Calculated properties

| compound | system | theory | remark | result |
|---|---|---|---|---|
| the first transition state in the aqueous cleavage of the Si-H bond of Si(SiH3)3-H (a cluster model of silicon) by NH2O⁻ | 3 further explicit waters, etchant at 1 mol/L, associative path; at this point: Si-O forms | B3LYP-D4/C-PCM | - | Si–H distance to the leaving group 1.490 Å; absolute value of the imaginary frequency 74 cm^-1; length of the forming Si–O bond 2.357 Å; entering group–reaction centre–leaving group angle 78 ° |
| the product complex of the gas-phase reaction MoH2Cp2 + Si(NH2)4 → MoH(NH2)Cp2 + SiH(NH2)3 | singlet; second reactant: a molecular model of an amino group; surface modeled: silicon nitride | ωB97X-D3(BJ) | - | r(Si–H) for the bond made in the reaction 1.49 Å; Mayer bond order for the silicon–hydrogen bond established in the course of the reaction 0.93 |
| second transition state in the aqueous cleavage of the Si-H bond of Si(GeH3)(SiH3)2-H (a cluster model of SiGe) by OH⁻ | 3 further explicit waters, etchant at 1 mol/L, associative path; at this point: Si-H breaks and H transfer | B3LYP-D4/C-PCM | - | Si–H distance to the leaving group 2.456 Å; absolute value of the imaginary frequency 186 cm^-1 |
| third transition state in the aqueous cleavage of the Si-H bond of Si(SiH3)(OH)2-H (a cluster model of silicon) by OH⁻ | 3 further explicit waters, etchant at 1 mol/L, associative path; at this point: H transfer | B3LYP-D4/C-PCM | - | Si–H distance to the leaving group 3.449 Å; absolute value of the imaginary frequency 976 cm^-1 |
| second transition state in the aqueous cleavage of the Si-H bond of Si(OSiH3)(SiH3)2-H (a cluster model of silicon's native oxide) by water | 3 further explicit waters, in pure water, associative path; at this point: Si-H breaks and H transfer | B3LYP-D4/C-PCM | - | Si–H distance to the leaving group 1.818 Å; absolute value of the imaginary frequency 540 cm^-1 |
| first transition state in the aqueous cleavage of the Si-H bond of Si(GeH3)3-H (a cluster model of SiGe) by HF2⁻ | 3 further explicit waters, etchant at 1 mol/L, associative path; at this point: Si-F forms and 2 H transfers | B3LYP-D4/C-PCM | - | Si–H distance to the leaving group 1.484 Å; absolute value of the imaginary frequency 161 cm^-1; length of the forming Si–F bond 2.158 Å; entering group–reaction centre–leaving group angle 80 ° |
| gaseous SiHMe(OEt)2 | - | PBE0-D3(BJ) | - | Si-H bond length (central atom to ligand) 1.483 Å; Si-C bond length (central atom to ligand) 1.854 Å; Si-O bond length (central atom to ligand) 1.643 Å; partial charge on the central Si from IAO population analysis 1.40 e; QTAIM charge on the central Si 3.04 e |
| gaseous SiH(NsBu2)⁻ | doublet, anion of: (di-sec-butylamido)hydridosilicon | ωB97X-D3(BJ) | more diffuse functions might bind the anion more | center-to-ligand Si-H separation 1.544 Å; internuclear separation R(Si–N) 1.812 Å; H–Si–N valence angle 96 ° |
| transition state in the aqueous oxidation of the Si-H bond of SiH(SiH3)2-H (a cluster model of silicon) by Cl2 | 3 further explicit waters, etchant at 1 mol/L, one-step oxidation; at this point: Si-O forms, H-Cl forms, Si-H breaks, Cl-Cl breaks and 2 H transfers | B3LYP-D4/C-PCM | - | Si–H distance to the leaving group 1.544 Å; absolute value of the imaginary frequency 61 cm^-1; length of the forming Si–O bond 2.821 Å; entering group–reaction centre–leaving group angle 173 ° |
| gas-phase oxidative addition IrCp + SiH2Cl2 → IrH(SiHCl2)Cp | - | ωB97X-D3(BJ) | - | silicon–hydrogen distance across the broken bond in the product 2.44 Å; residual Si···H Mayer bond order in the product after cleavage of that bond 0.11; Ir–Si internuclear separation for the product's new bond 2.23 Å; MBO(Ir–Si) for the new bond in the product 1.09; Ir–H internuclear separation for the product's new bond 1.60 Å; MBO(Ir–H) for the new bond in the product 0.83 |
| gas-phase reaction Si(CH3)3(N(CH3)2) + SiH(NH2)3 → SiH(CH3)3 + Si(NH2)3(N(CH3)2) | second reactant: a molecular model of a hydride on nitride; surface modeled: silicon nitride | ωB97X-D3(BJ) | - | distance between the newly bonded Si and H atoms in the first product 1.49 Å; Mayer bond order of the new Si-H bond in the first product 0.94; Hirshfeld charge q(Si) in the first product 0.36 e; new Si–N bond length in the second product 1.72 Å; Mayer bond order of the new Si-N bond in the second product 1.11; Si Hirshfeld charge (product 2) 0.47 e |
| third transition state in the aqueous cleavage of the Si-H bond of SiH2(SiH3)-H (a cluster model of silicon) by OH⁻ | 3 further explicit waters, etchant at 1 mol/L, associative path; at this point: H transfer | B3LYP-D4/C-PCM | - | Si–H distance to the leaving group 3.343 Å; absolute value of the imaginary frequency 883 cm^-1 |
| intermediate in the aqueous cleavage of the Si-H bond of SiH(GeH3)F-H (a cluster model of SiGe) by F⁻ | 3 further explicit waters, etchant at 1 mol/L, associative path; at this point: adduct | B3LYP-D4/C-PCM | - | Si–H distance to the leaving group 1.486 Å |
| gaseous SiH3(GeH3) | - | PBE0-D3(BJ) | - | Si-H bond length (central atom to ligand) 1.486 Å; Si-Ge bond length (central atom to ligand) 2.370 Å; partial charge on the central Si from IAO population analysis 0.33 e; QTAIM charge on the central Si 2.16 e |
| second transition state in the aqueous oxidation of the Si-H bond of Si(OH)F2-H by peracetic acid | 3 further explicit waters, etchant at 1 mol/L, multistep oxidation; at this point: H transfer | B3LYP-D4/C-PCM | - | Si–H distance to the leaving group 1.474 Å; absolute value of the imaginary frequency 474 cm^-1 |
| vapor-phase conversion of RhCl(PF3) into RhH(SiH3)Cl(PF3) via SiH4 oxidative addition | - | ωB97X-D3(BJ) | - | silicon–hydrogen distance across the broken bond in the product 2.55 Å; residual Si···H Mayer bond order in the product after cleavage of that bond 0.06; Rh–Si internuclear separation for the product's new bond 2.28 Å; MBO(Rh–Si) for the new bond in the product 1.03; Rh–H internuclear separation for the product's new bond 1.51 Å; MBO(Rh–H) for the new bond in the product 0.91 |